With rev-vdW-DF2, we obtain for a HfS2 monolayer on a polar CuGaP2Se6 monolayer (√3×√3 on 1×1, 30° rotation, polar layer bearing the strain, dipole-toward-HfS2 state minus dipole-away-from-HfS2 state) (remark: not checked against measurements) a change in the electrostatic potential step (vacuum above minus below) of 0.572 V, a change in the valence band offset (HfS2's edge minus the polar layer's) of -0.250 eV, a change in the conduction band offset (HfS2's edge minus the polar layer's) of -0.298 eV and a change in the mean electrostatic potential at HfS2's atoms relative to the polar layer's of 0.260 V.
With rev-vdW-DF2, we obtain for the WSe2(1L)/Ga2Se3(1L) stack (polar Ga2Se3, α-In2Se3 prototype) (2×2 on √3×√3, rotated 30°, strain on the polar layer, value with P pointing at WSe2 minus value with P pointing away from it) (remark: not checked against measurements) a change in the electrostatic potential step (vacuum above minus below) of 2.037 V.